Simulation summary

formula; space group; case; theory; remark; surface energy [J/m²]
monoclinic FeBi2F8(010) surface; C2/m; 11.0 Å film; r2SCAN; -; 0.42
Ca2SnO4; Pbam; (100) surface, 5.7 Å film; HSE06; -; 1.68
orthorhombic CaAu2Al(100) surface; Pnma; 7.5 Å film; LDA; doubtful: it includes the strain energy of another functional's geometry; 1.53
hexagonal Y6GaSb2(10-10) surface; P-62m; 7.1 Å film; r2SCAN; -; 0.93
orthorhombic AgCuNiSn(100) surface; Ama2; 8.7 Å film; LDA; doubtful: it includes the strain energy of another functional's geometry; 1.26
tetragonal ordered W0.5Mo0.5Pt2(110) surface; P4/mmm; 5.8 Å film; rev-vdW-DF2; doubtful: it includes the strain energy of another functional's geometry; 2.89
monoclinic Ag4ZnIn2(100) surface; C2/m; 11.9 Å film; LDA; doubtful: it includes the strain energy of another functional's geometry; 0.90
tetragonal BaIrRhB2(100) surface; I-4m2; 5.8 Å film; PBEsol; -; 1.78
tetragonal TaMo(110) surface; I4/mmm; 11.2 Å film; HSE06; doubtful: it includes the strain energy of another functional's geometry; 3.56
kotulskite (PdTe); P63/mmc; (10-10) slab, 7.2 Å film; PET-MAD-S 1.6 (machine-learned potential); -; 0.39
monoclinic GaAl2AsSb2(010) surface; Cm; 4.2 Å film; PBEsol; -; 0.54
Ba2MgAl2As4; C2/m; (010) surface, 8.1 Å film; r2SCAN+rVV10; -; 1.00